Relaxed structures from a DFT study of Ta on Cd's site in CdTe (F-43m)

They can include metastable forms and reference structures, such as a clean host or a free molecule. Learned potentials proposed many of the starting structures, and made any amorphous part.

A periodic cell (Cd107TaTe108, charge +1, net moment 2 μB), relaxed in HSE06:
216
Lattice="0 0 19.6721 0 19.6724 0 -19.6724 0 0" pbc="T T T"
Cd 0 0 0.024
Cd -16.395 3.277 0.005
Cd -9.838 3.279 0.002
Cd -3.288 3.288 0.011
Cd -13.115 6.558 0
Cd -6.561 6.561 0.003
Cd -16.394 9.835 0.002
Cd -9.836 9.836 0.001
Cd -3.279 9.838 0.002
Cd -13.112 13.112 0.003
Cd -6.558 13.115 0
Cd -16.385 16.385 0.01
Cd -9.835 16.393 0.002
Cd -3.277 16.395 0.005
Te -18.031 1.641 1.645
Te -11.479 1.636 1.635
Te -4.919 1.638 1.639
Te -14.756 4.916 1.638
Te -8.197 4.917 1.64
Te -1.638 4.919 1.639
Te -18.036 8.192 1.635
Te -11.476 8.196 1.639
Te -4.917 8.197 1.64
Te -14.755 11.475 1.64
Te -8.196 11.476 1.639
Te -1.636 11.48 1.635
Te -18.034 14.753 1.639
Te -11.475 14.755 1.64
Te -4.916 14.756 1.638
Te -14.753 18.034 1.639
Te -8.192 18.036 1.635
Te -1.641 18.031 1.645
Cd -16.388 0 3.279
Cd -9.836 -0.001 3.278
Cd -3.284 0 3.278
Cd -13.112 3.279 3.277
Cd -6.56 3.279 3.28
Cd 0 3.284 3.278
Cd -16.393 6.56 3.277
Cd -9.837 6.559 3.278
Cd -3.279 6.56 3.28
Cd -13.114 9.836 3.279
Cd -6.559 9.837 3.278
Cd 0 9.836 3.278
Cd -16.393 13.112 3.28
Cd -9.836 13.114 3.279
Cd -3.279 13.112 3.277
Cd -13.112 16.393 3.28
Cd -6.56 16.393 3.277
Cd 0 16.388 3.279
Te -14.753 1.638 4.919
Te -8.192 1.636 4.922
Te -1.641 1.641 4.913
Te -18.034 4.919 4.919
Te -11.475 4.917 4.918
Te -4.916 4.916 4.92
Te -14.755 8.197 4.918
Te -8.196 8.196 4.919
Te -1.636 8.192 4.922
Te -18.036 11.48 4.923
Te -11.476 11.476 4.919
Te -4.917 11.475 4.918
Te -14.756 14.756 4.92
Te -8.197 14.755 4.918
Te -1.638 14.753 4.92
Te -18.031 18.031 4.913
Te -11.48 18.036 4.923
Te -4.919 18.034 4.919
Cd 0 0 6.533
Cd -16.385 3.288 6.547
Cd -3.288 16.385 6.547
Cd -13.121 -0.001 6.563
Cd -6.552 0.001 6.563
Cd -9.835 3.279 6.554
Cd -3.278 3.278 6.552
Cd -13.112 6.561 6.554
Cd -6.558 6.558 6.557
Cd -0.001 6.551 6.563
Cd -16.393 9.837 6.555
Cd -9.837 9.836 6.556
Cd -3.279 9.835 6.555
Cd -13.115 13.115 6.557
Cd -6.561 13.112 6.554
Cd 0.001 13.121 6.564
Cd -16.394 16.395 6.552
Cd -9.837 16.393 6.555
Te -18.035 1.636 8.184
Te -11.476 1.638 8.196
Te -4.902 1.64 8.212
Te -14.753 4.918 8.197
Te -8.195 4.916 8.198
Te -1.64 4.902 8.212
Te -18.034 8.196 8.196
Te -11.475 8.197 8.198
Te -4.916 8.195 8.199
Te -14.756 11.477 8.199
Te -8.197 11.475 8.198
Te -1.638 11.476 8.196
Te -18.032 14.77 8.212
Te -11.477 14.756 8.199
Te -4.918 14.753 8.196
Te -14.769 18.032 8.213
Te -8.196 18.034 8.195
Te -1.637 18.036 8.184
Cd -16.379 0.038 9.821
Cd -9.837 0 9.831
Cd -19.634 3.293 9.821
Cd -13.105 3.288 9.827
Cd -6.563 3.278 9.836
Cd -16.385 6.568 9.827
Cd -9.835 6.56 9.836
Cd -3.278 6.563 9.837
Cd -13.113 9.838 9.836
Cd -6.56 9.835 9.836
Cd 0 9.836 9.831
Cd -16.395 13.11 9.837
Cd -9.838 13.112 9.836
Cd -3.288 13.105 9.827
Cd -13.109 16.395 9.837
Cd -6.568 16.385 9.826
Cd -0.038 16.379 9.821
Cd -3.293 19.635 9.822
Te -14.741 1.636 11.479
Te -8.202 1.641 11.473
Te -1.579 1.579 11.535
Te -18.036 4.93 11.478
Te -11.476 4.919 11.477
Te -4.902 4.902 11.474
Te -14.753 8.195 11.477
Te -8.192 8.192 11.479
Te -1.641 8.202 11.474
Te -18.031 11.47 11.474
Te -11.479 11.479 11.479
Te -4.919 11.476 11.477
Te -1.636 14.741 11.478
Te -14.769 14.769 11.475
Te -8.196 14.753 11.477
Te -11.47 18.031 11.474
Te -4.931 18.036 11.477
Te -18.09 18.09 11.532
Cd -13.091 0 13.115
Cd -6.582 0.001 13.115
Cd -16.379 3.293 13.076
Cd -9.837 3.284 13.115
Cd -13.122 6.551 13.116
Cd -6.551 6.551 13.114
Cd -0.001 6.58 13.115
Cd -16.389 9.836 13.115
Cd -9.836 9.836 13.115
Cd -3.284 9.836 13.115
Cd -13.121 13.121 13.115
Cd -6.551 13.121 13.115
Cd 0 13.092 13.115
Cd -9.836 16.388 13.115
Cd -3.294 16.379 13.075
Ta -19.67 19.67 13.117
Cd -3.293 3.293 13.151
Cd -16.379 16.379 13.152
Te -18.09 1.582 14.697
Te -1.583 18.09 14.697
Te -11.47 1.641 14.756
Te -4.93 1.637 14.751
Te -14.77 4.902 14.755
Te -8.196 4.919 14.753
Te -1.637 4.93 14.751
Te -18.031 8.202 14.756
Te -11.48 8.192 14.751
Te -4.919 8.196 14.753
Te -14.753 11.476 14.753
Te -8.192 11.48 14.751
Te -1.641 11.47 14.756
Te -18.035 14.742 14.752
Te -11.476 14.753 14.753
Te -4.902 14.77 14.755
Te -14.741 18.035 14.752
Te -8.202 18.031 14.756
Cd -9.836 0 16.399
Cd -3.294 0.039 16.408
Cd -13.11 3.277 16.392
Cd -6.568 3.288 16.402
Cd -0.039 3.293 16.409
Cd -16.395 6.563 16.392
Cd -9.837 6.56 16.394
Cd -3.288 6.568 16.402
Cd -13.113 9.835 16.394
Cd -6.56 9.838 16.394
Cd 0 9.836 16.399
Cd -16.385 13.105 16.402
Cd -9.835 13.112 16.394
Cd -3.277 13.11 16.392
Cd -19.635 16.379 16.408
Cd -13.104 16.384 16.403
Cd -6.563 16.395 16.392
Cd -16.379 19.635 16.408
Te -14.769 1.64 18.018
Te -8.196 1.638 18.034
Te -1.637 1.636 18.046
Te -18.032 4.902 18.017
Te -11.477 4.916 18.031
Te -4.918 4.918 18.034
Te -14.756 8.195 18.031
Te -8.197 8.197 18.032
Te -1.638 8.196 18.034
Te -18.034 11.476 18.034
Te -11.475 11.475 18.032
Te -4.916 11.477 18.031
Te -14.753 14.753 18.034
Te -8.195 14.756 18.031
Te -1.64 14.77 18.018
Te -18.035 18.035 18.045
Te -11.476 18.034 18.034
Te -4.902 18.032 18.018
Cd -13.121 0 19.666
Cd -6.551 -0.001 19.666
Cd 0.001 6.551 19.666
Cd 0 13.121 19.666

A periodic cell (Cd107TaTe108, charge +2, net moment 1 μB), relaxed in HSE06:
216
Lattice="0 0 19.6721 0 19.6724 0 -19.6724 0 0" pbc="T T T"
Cd -13.062 -0.001 0
Cd -6.611 0 0
Cd -9.836 3.29 0
Cd -13.122 6.551 0.004
Cd 0 6.611 0
Cd -16.382 9.836 0
Cd -9.836 9.836 0
Cd -3.29 9.836 0
Cd -6.551 13.121 0.004
Cd 0.001 13.062 0
Cd -9.836 16.382 0
Ta -19.67 19.67 0.002
Cd -3.337 3.337 0.085
Cd -16.337 16.337 0.083
Te -18.134 1.537 1.574
Te -11.463 1.643 1.645
Te -4.943 1.631 1.63
Te -8.195 4.921 1.635
Te -1.631 4.942 1.63
Te -18.028 8.209 1.645
Te -11.481 8.191 1.636
Te -4.921 8.195 1.635
Te -14.751 11.477 1.635
Te -8.191 11.481 1.636
Te -1.643 11.463 1.645
Te -18.04 14.73 1.631
Te -11.477 14.75 1.635
Te -14.73 18.04 1.631
Te -8.209 18.028 1.645
Te -1.538 18.135 1.574
Te -14.775 4.897 1.654
Te -4.897 14.775 1.654
Cd -9.836 0 3.292
Cd -3.321 0.074 3.322
Cd -13.101 3.272 3.284
Cd -6.578 3.296 3.294
Cd -0.074 3.321 3.322
Cd -16.399 6.572 3.284
Cd -9.837 6.562 3.279
Cd -3.296 6.578 3.294
Cd -13.11 9.836 3.28
Cd -6.562 9.837 3.279
Cd 0 9.836 3.292
Cd -16.376 13.094 3.294
Cd -9.835 13.11 3.28
Cd -3.273 13.101 3.284
Cd -19.599 16.351 3.321
Cd -13.094 16.376 3.294
Cd -6.572 16.399 3.284
Cd -16.351 19.599 3.321
Te -14.773 1.641 4.902
Te -8.194 1.637 4.921
Te -1.635 1.635 4.944
Te -18.03 4.898 4.902
Te -11.476 4.916 4.916
Te -4.919 4.919 4.917
Te -14.755 8.196 4.916
Te -8.197 8.197 4.917
Te -1.637 8.194 4.921
Te -18.034 11.477 4.921
Te -11.475 11.474 4.917
Te -4.916 11.476 4.916
Te -14.753 14.753 4.917
Te -8.196 14.755 4.916
Te -1.641 14.774 4.902
Te -18.036 18.036 4.944
Te -11.477 18.034 4.921
Te -4.898 18.031 4.902
Cd -13.119 -0.001 6.555
Cd -6.553 0 6.555
Cd 0 -0.001 6.602
Cd -16.394 3.278 6.571
Cd -9.837 3.281 6.562
Cd -3.298 3.298 6.579
Cd -13.113 6.559 6.558
Cd -6.563 6.563 6.562
Cd 0 6.553 6.555
Cd -16.391 9.836 6.562
Cd -9.836 9.836 6.56
Cd -3.28 9.837 6.562
Cd -13.109 13.109 6.562
Cd -6.559 13.113 6.558
Cd 0 13.12 6.555
Cd -16.374 16.374 6.579
Cd -9.836 16.391 6.562
Cd -3.278 16.394 6.571
Te -18.029 1.642 8.207
Te -11.479 1.636 8.191
Te -4.921 1.638 8.197
Te -14.755 4.916 8.194
Te -8.197 4.917 8.197
Te -1.638 4.921 8.197
Te -18.035 8.192 8.191
Te -11.476 8.196 8.196
Te -4.917 8.197 8.197
Te -14.754 11.475 8.198
Te -8.196 11.476 8.196
Te -1.636 11.479 8.191
Te -18.034 14.751 8.198
Te -11.475 14.754 8.198
Te -4.917 14.755 8.194
Te -14.751 18.034 8.198
Te -8.192 18.035 8.191
Te -1.642 18.029 8.207
Cd -16.384 0 9.836
Cd -9.836 -0.001 9.836
Cd -3.289 0 9.835
Cd -13.109 3.281 9.833
Cd -6.563 3.281 9.839
Cd 0 3.288 9.835
Cd -16.391 6.563 9.833
Cd -9.836 6.56 9.836
Cd -3.281 6.563 9.839
Cd -13.112 9.836 9.836
Cd -6.56 9.836 9.836
Cd 0.001 9.836 9.836
Cd -16.391 13.109 9.839
Cd -9.836 13.112 9.836
Cd -3.281 13.109 9.833
Cd -13.109 16.391 9.839
Cd -6.563 16.391 9.833
Cd 0 16.384 9.836
Te -14.751 1.638 11.475
Te -8.192 1.636 11.481
Te -1.643 1.643 11.465
Te -18.034 4.921 11.474
Te -11.475 4.917 11.475
Te -4.917 4.917 11.478
Te -14.754 8.197 11.475
Te -8.196 8.196 11.476
Te -1.636 8.192 11.481
Te -18.035 11.479 11.481
Te -11.476 11.476 11.477
Te -4.917 11.475 11.475
Te -14.755 14.755 11.478
Te -8.197 14.754 11.475
Te -1.638 14.751 11.475
Te -18.029 18.029 11.465
Te -11.479 18.035 11.481
Te -4.921 18.034 11.474
Cd -13.12 0 13.116
Cd -6.553 0 13.117
Cd 0 0 13.069
Cd -16.375 3.298 13.092
Cd -9.836 3.281 13.109
Cd -3.278 3.278 13.101
Cd -13.11 6.563 13.109
Cd -6.56 6.56 13.113
Cd 0 6.552 13.117
Cd -16.392 9.837 13.11
Cd -9.836 9.836 13.112
Cd -3.281 9.836 13.109
Cd -13.113 13.113 13.114
Cd -6.563 13.109 13.109
Cd 0 13.12 13.117
Cd -16.394 16.394 13.1
Cd -9.837 16.391 13.11
Cd -3.298 16.374 13.092
Te -18.037 1.636 14.728
Te -1.636 18.037 14.728
Te -11.478 1.637 14.751
Te -4.898 1.641 14.771
Te -14.753 4.918 14.755
Te -8.196 4.916 14.756
Te -1.641 4.898 14.771
Te -18.035 8.194 14.751
Te -11.475 8.197 14.755
Te -4.916 8.196 14.756
Te -14.756 11.476 14.756
Te -8.197 11.475 14.755
Te -1.637 11.478 14.751
Te -18.031 14.774 14.77
Te -11.476 14.755 14.756
Te -4.919 14.753 14.755
Te -14.774 18.031 14.77
Te -8.194 18.035 14.751
Cd -16.351 0.075 16.349
Cd -0.075 16.351 16.349
Cd -9.836 0 16.38
Cd -19.598 3.321 16.351
Cd -13.094 3.296 16.378
Cd -6.572 3.273 16.387
Cd -16.377 6.578 16.378
Cd -9.836 6.562 16.392
Cd -3.273 6.572 16.387
Cd -13.11 9.837 16.392
Cd -6.562 9.836 16.392
Cd 0 9.836 16.38
Cd -16.4 13.101 16.388
Cd -9.837 13.11 16.392
Cd -3.296 13.095 16.378
Cd -13.101 16.399 16.388
Cd -6.578 16.377 16.378
Cd -3.32 19.598 16.351
Te -14.729 1.631 18.042
Te -8.209 1.644 18.027
Te -18.041 4.942 18.041
Te -11.478 4.921 18.037
Te -4.897 4.897 18.018
Te -14.751 8.194 18.037
Te -8.191 8.191 18.036
Te -1.644 8.209 18.027
Te -18.028 11.463 18.028
Te -11.481 11.481 18.036
Te -4.921 11.478 18.037
Te -1.631 14.729 18.042
Te -14.775 14.775 18.019
Te -8.194 14.75 18.037
Te -11.463 18.028 18.028
Te -4.943 18.041 18.041
Te -1.534 1.533 18.101
Te -18.135 18.135 18.096
Cd -16.335 3.337 19.586
Cd -3.338 16.335 19.586
Cd -6.551 6.551 19.668
Cd -13.122 13.122 19.668

A periodic cell (Cd107TaTe108, charge +3), relaxed in HSE06:
216
Lattice="0 0 19.6721 0 19.6724 0 -19.6724 0 0" pbc="T T T"
Cd -13.037 -0.001 0.001
Cd -6.637 0.001 0
Cd -9.837 3.298 0
Cd -13.114 6.559 0.002
Cd 0 6.637 -0.001
Cd -16.375 9.837 0
Cd -9.837 9.837 0
Cd -3.298 9.837 0
Cd 0.001 13.037 0.001
Cd -6.559 13.114 0.002
Cd -9.837 16.375 0
Ta -19.669 19.669 0.003
Cd -3.377 3.377 0.122
Cd -16.299 16.299 0.12
Te -18.153 1.52 1.52
Te -1.52 18.154 1.518
Te -11.457 1.646 1.647
Te -4.956 1.628 1.628
Te -8.196 4.924 1.636
Te -1.628 4.956 1.628
Te -18.026 8.215 1.647
Te -11.479 8.193 1.639
Te -4.924 8.196 1.636
Te -14.748 11.477 1.637
Te -8.193 11.479 1.638
Te -1.646 11.456 1.646
Te -18.043 14.716 1.629
Te -11.476 14.748 1.636
Te -14.716 18.043 1.629
Te -8.216 18.025 1.646
Te -14.769 4.903 1.655
Te -4.903 14.768 1.655
Cd -9.837 0 3.297
Cd -13.089 3.28 3.28
Cd -6.591 3.304 3.304
Cd -16.392 6.584 3.28
Cd -9.837 6.566 3.283
Cd -3.304 6.591 3.304
Cd -13.107 9.836 3.283
Cd -6.566 9.837 3.283
Cd 0 9.836 3.297
Cd -16.368 13.082 3.304
Cd -9.835 13.107 3.283
Cd -3.28 13.089 3.28
Cd -13.082 16.368 3.304
Cd -6.584 16.392 3.28
Cd -3.376 0.122 3.376
Cd -0.122 3.376 3.376
Cd -19.552 16.299 3.373
Cd -16.299 19.552 3.373
Te -8.195 1.636 4.924
Te -14.769 1.654 4.903
Te -18.017 4.903 4.904
Te -11.475 4.918 4.918
Te -4.917 4.918 4.917
Te -14.754 8.197 4.918
Te -8.197 8.197 4.919
Te -1.636 8.195 4.924
Te -18.036 11.476 4.924
Te -11.475 11.475 4.919
Te -4.918 11.475 4.918
Te -14.754 14.754 4.918
Te -8.197 14.754 4.918
Te -1.654 14.769 4.903
Te -11.476 18.036 4.924
Te -4.903 18.017 4.903
Te -1.628 1.628 4.956
Te -18.043 18.043 4.956
Cd -13.114 0.002 6.558
Cd 0.001 -0.001 6.635
Cd -16.392 3.28 6.583
Cd -9.837 3.283 6.565
Cd -3.304 3.304 6.59
Cd -19.67 6.559 6.558
Cd -13.111 6.561 6.561
Cd -6.565 6.565 6.564
Cd -16.389 9.836 6.566
Cd -9.836 9.836 6.562
Cd -3.283 9.837 6.565
Cd -13.108 13.108 6.565
Cd -6.561 13.111 6.561
Cd -0.002 13.114 6.558
Cd -16.368 16.368 6.59
Cd -9.835 16.389 6.566
Cd -3.28 16.392 6.583
Cd -6.559 19.67 6.558
Te -18.026 1.646 8.215
Te -11.479 1.637 8.193
Te -4.924 1.636 8.195
Te -14.754 4.918 8.197
Te -8.197 4.919 8.197
Te -1.636 4.924 8.195
Te -18.034 8.193 8.193
Te -11.476 8.196 8.196
Te -4.919 8.197 8.197
Te -14.753 11.475 8.198
Te -8.196 11.476 8.197
Te -1.638 11.479 8.193
Te -18.036 14.748 8.196
Te -11.475 14.753 8.198
Te -4.918 14.754 8.197
Te -14.748 18.036 8.196
Te -8.193 18.034 8.193
Te -1.646 18.025 8.215
Cd -16.375 0 9.836
Cd -9.836 -0.001 9.836
Cd -3.298 0 9.835
Cd -13.107 3.283 9.835
Cd -6.566 3.283 9.836
Cd 0 3.298 9.835
Cd -16.389 6.566 9.835
Cd -9.836 6.562 9.836
Cd -3.283 6.566 9.836
Cd -13.11 9.836 9.836
Cd -6.562 9.837 9.836
Cd 0 9.837 9.836
Cd -16.389 13.107 9.837
Cd -9.836 13.11 9.836
Cd -3.283 13.107 9.835
Cd -13.107 16.389 9.837
Cd -6.566 16.389 9.835
Cd 0 16.375 9.836
Te -14.748 1.636 11.477
Te -8.193 1.638 11.479
Te -1.647 1.647 11.456
Te -18.037 4.924 11.476
Te -11.475 4.919 11.475
Te -4.919 4.918 11.474
Te -14.754 8.197 11.475
Te -8.197 8.197 11.475
Te -1.638 8.193 11.479
Te -18.034 11.479 11.479
Te -11.476 11.476 11.476
Te -4.919 11.475 11.475
Te -1.636 14.749 11.477
Te -14.754 14.754 11.475
Te -8.197 14.754 11.475
Te -18.026 18.026 11.457
Te -11.479 18.034 11.479
Te -4.924 18.036 11.477
Cd -0.001 0 13.035
Cd -6.559 0.002 13.113
Cd -16.369 3.304 13.081
Cd -9.836 3.283 13.106
Cd -3.28 3.28 13.088
Cd -13.108 6.564 13.107
Cd -6.562 6.562 13.11
Cd -0.002 6.559 13.113
Cd -16.389 9.837 13.106
Cd -9.837 9.836 13.11
Cd -3.283 9.836 13.106
Cd -19.67 13.114 13.113
Cd -13.111 13.111 13.111
Cd -6.565 13.108 13.108
Cd -16.393 16.393 13.088
Cd -9.837 16.389 13.106
Cd -3.304 16.369 13.081
Cd -13.114 19.67 13.113
Te -18.044 1.628 14.716
Te -11.477 1.636 14.748
Te -18.036 8.196 14.748
Te -1.636 11.477 14.748
Te -8.196 18.037 14.748
Te -1.628 18.044 14.716
Te -4.903 1.655 14.769
Te -14.755 4.917 14.755
Te -8.198 4.919 14.753
Te -1.655 4.903 14.768
Te -11.475 8.197 14.753
Te -4.919 8.198 14.753
Te -14.754 11.475 14.754
Te -8.197 11.475 14.753
Te -18.017 14.769 14.769
Te -11.475 14.754 14.754
Te -4.917 14.755 14.755
Te -14.769 18.017 14.769
Cd -16.297 0.122 16.297
Cd -19.549 3.378 16.294
Cd -0.122 16.297 16.296
Cd -3.377 19.55 16.295
Cd -9.837 0 16.374
Cd -13.082 3.304 16.368
Cd -6.584 3.281 16.392
Cd -16.368 6.591 16.368
Cd -9.836 6.566 16.389
Cd -3.281 6.584 16.392
Cd -13.107 9.837 16.389
Cd -6.566 9.836 16.389
Cd 0 9.837 16.374
Cd -16.392 13.089 16.392
Cd -9.837 13.107 16.389
Cd -3.304 13.082 16.368
Cd -13.089 16.392 16.392
Cd -6.591 16.369 16.368
Te -14.716 1.628 18.044
Te -8.216 1.647 18.025
Te -11.477 4.924 18.036
Te -4.904 4.904 18.017
Te -18.044 4.956 18.044
Te -14.748 8.195 18.036
Te -8.193 8.193 18.034
Te -1.647 8.216 18.025
Te -18.026 11.457 18.026
Te -11.479 11.479 18.034
Te -4.924 11.477 18.036
Te -8.195 14.748 18.036
Te -1.628 14.716 18.044
Te -14.769 14.769 18.018
Te -11.457 18.026 18.026
Te -4.956 18.044 18.044
Te -1.512 1.513 18.159
Te -18.153 18.153 18.152
Cd -3.377 16.296 19.55
Cd -16.297 3.375 19.551
Cd -6.559 6.559 19.67
Cd -13.114 13.114 19.67

A periodic cell (Cd107TaTe108, charge +2, net moment 1 μB), relaxed in HSE06:
216
Lattice="0 0 19.6721 0 19.6724 0 -19.6724 0 0" pbc="T T T"
Cd -13.062 0 0
Cd -6.611 0.001 0
Cd -9.837 3.292 0
Cd -13.12 6.556 0
Cd -6.553 6.556 0
Cd 0 6.603 0
Cd -16.384 9.837 0
Cd -9.836 9.837 0
Cd -3.289 9.837 0
Cd -13.12 13.117 0
Cd -6.553 13.117 0
Cd 0 13.07 0
Cd -9.836 16.381 0
Ta -19.67 19.67 0.002
Cd -3.321 3.322 0.074
Cd -16.351 16.351 0.074
Te -18.136 1.577 1.536
Te -1.538 18.098 1.537
Te -11.463 1.645 1.644
Te -4.943 1.631 1.632
Te -14.774 4.902 1.642
Te -8.195 4.921 1.637
Te -1.636 4.944 1.636
Te -18.03 8.207 1.643
Te -11.48 8.191 1.637
Te -4.921 8.198 1.638
Te -14.751 11.475 1.638
Te -8.193 11.481 1.637
Te -1.643 11.466 1.643
Te -18.036 14.729 1.636
Te -11.478 14.752 1.638
Te -4.898 14.77 1.642
Te -14.73 18.042 1.632
Te -8.209 18.028 1.644
Cd -9.836 0 3.29
Cd -3.338 0.086 3.337
Cd -13.101 3.284 3.273
Cd -6.579 3.295 3.296
Cd -0.075 3.323 3.321
Cd -16.395 6.572 3.278
Cd -9.837 6.563 3.281
Cd -3.298 6.58 3.298
Cd -13.11 9.834 3.281
Cd -6.563 9.839 3.281
Cd 0 9.837 3.288
Cd -16.375 13.093 3.298
Cd -9.836 13.11 3.281
Cd -3.278 13.101 3.278
Cd -19.599 16.351 3.321
Cd -13.095 16.379 3.296
Cd -6.572 16.388 3.273
Cd -16.337 19.589 3.335
Te -8.195 1.635 4.922
Te -1.631 1.63 4.943
Te -14.776 1.654 4.897
Te -18.031 4.902 4.898
Te -11.476 4.916 4.917
Te -4.919 4.917 4.919
Te -14.755 8.194 4.917
Te -8.197 8.198 4.918
Te -1.638 8.198 4.921
Te -18.034 11.475 4.921
Te -11.475 11.475 4.918
Te -4.917 11.479 4.917
Te -14.753 14.755 4.919
Te -8.196 14.756 4.917
Te -1.641 14.771 4.899
Te -18.04 18.042 4.942
Te -11.478 18.037 4.922
Te -4.897 18.019 4.897
Cd -13.122 0.004 6.55
Cd 0 0 6.61
Cd -16.4 3.284 6.571
Cd -9.837 3.28 6.562
Cd -3.296 3.294 6.577
Cd -13.113 6.559 6.559
Cd -6.563 6.563 6.563
Cd 0 6.556 6.552
Cd -16.391 9.834 6.563
Cd -9.836 9.836 6.56
Cd -3.281 9.84 6.563
Cd -13.11 13.11 6.563
Cd -6.56 13.114 6.559
Cd 0 13.118 6.552
Cd -16.377 16.379 6.578
Cd -9.836 16.393 6.562
Cd -3.273 16.389 6.572
Cd -6.551 19.668 6.551
Te -18.029 1.645 8.209
Te -11.481 1.636 8.191
Te -4.922 1.635 8.194
Te -14.756 4.916 8.196
Te -8.197 4.917 8.197
Te -1.638 4.921 8.194
Te -18.036 8.191 8.193
Te -11.476 8.196 8.196
Te -4.918 8.198 8.197
Te -14.754 11.475 8.197
Te -8.196 11.477 8.196
Te -1.636 11.481 8.193
Te -18.035 14.752 8.195
Te -11.475 14.755 8.198
Te -4.916 14.756 8.196
Te -14.751 18.037 8.195
Te -8.191 18.036 8.191
Te -1.644 18.028 8.209
Cd -16.382 0 9.836
Cd -9.837 0 9.836
Cd -3.291 0 9.836
Cd -13.11 3.28 9.835
Cd -6.563 3.28 9.836
Cd 0 3.292 9.836
Cd -16.392 6.563 9.835
Cd -9.836 6.56 9.836
Cd -3.281 6.563 9.836
Cd -13.112 9.836 9.836
Cd -6.561 9.837 9.836
Cd 0 9.837 9.836
Cd -16.392 13.11 9.836
Cd -9.836 13.113 9.836
Cd -3.281 13.11 9.835
Cd -13.11 16.393 9.837
Cd -6.563 16.393 9.835
Cd 0 16.381 9.836
Te -14.751 1.635 11.478
Te -8.192 1.636 11.481
Te -1.644 1.645 11.463
Te -18.035 4.921 11.478
Te -11.475 4.917 11.475
Te -4.917 4.916 11.476
Te -14.755 8.197 11.475
Te -8.196 8.196 11.476
Te -1.636 8.191 11.48
Te -18.036 11.481 11.48
Te -11.476 11.477 11.476
Te -4.918 11.475 11.475
Te -14.756 14.756 11.476
Te -8.197 14.756 11.475
Te -1.637 14.752 11.478
Te -18.029 18.028 11.463
Te -11.481 18.036 11.481
Te -4.922 18.037 11.477
Cd -6.551 0.005 13.121
Cd 0 0.001 13.061
Cd -16.377 3.295 13.094
Cd -9.836 3.28 13.109
Cd -3.273 3.285 13.1
Cd -13.11 6.563 13.109
Cd -6.56 6.559 13.112
Cd 0 6.555 13.119
Cd -16.392 9.839 13.109
Cd -9.836 9.837 13.112
Cd -3.281 9.834 13.109
Cd -13.113 13.114 13.113
Cd -6.563 13.11 13.109
Cd 0 13.118 13.119
Cd -16.4 16.388 13.1
Cd -9.837 16.393 13.11
Cd -3.296 16.379 13.094
Cd -13.122 19.668 13.121
Te -18.041 1.631 14.729
Te -1.632 18.042 14.73
Te -11.478 1.635 14.751
Te -4.897 1.654 14.775
Te -14.754 4.917 14.753
Te -8.196 4.916 14.755
Te -1.641 4.902 14.774
Te -18.035 8.198 14.751
Te -11.476 8.198 14.755
Te -4.917 8.194 14.755
Te -14.756 11.479 14.755
Te -8.197 11.475 14.755
Te -1.638 11.475 14.751
Te -18.031 14.771 14.774
Te -11.476 14.756 14.756
Te -4.919 14.756 14.753
Te -14.775 18.019 14.775
Te -8.195 18.037 14.751
Cd -16.335 0.086 16.335
Cd -3.338 19.588 16.335
Cd -9.837 0 16.382
Cd -19.598 3.322 16.351
Cd -13.095 3.294 16.376
Cd -6.572 3.285 16.399
Cd -16.375 6.58 16.374
Cd -9.836 6.563 16.391
Cd -3.278 6.572 16.394
Cd -13.11 9.84 16.391
Cd -6.564 9.834 16.391
Cd 0 9.837 16.384
Cd -16.395 13.101 16.394
Cd -9.837 13.11 16.391
Cd -3.298 13.093 16.374
Cd -13.101 16.389 16.399
Cd -6.579 16.379 16.376
Cd -0.075 16.351 16.351
Te -14.729 1.63 18.041
Te -8.209 1.645 18.028
Te -18.037 4.944 18.036
Te -11.478 4.921 18.035
Te -4.898 4.902 18.031
Te -14.751 8.198 18.034
Te -8.193 8.191 18.036
Te -1.643 8.207 18.029
Te -18.03 11.466 18.029
Te -11.479 11.481 18.036
Te -4.921 11.475 18.034
Te -1.636 14.729 18.037
Te -14.774 14.77 18.031
Te -8.194 14.752 18.035
Te -11.463 18.028 18.029
Te -4.943 18.042 18.04
Te -1.533 1.572 18.139
Te -18.135 18.098 18.135
Cd -16.351 3.323 19.597
Cd -3.322 16.351 19.598
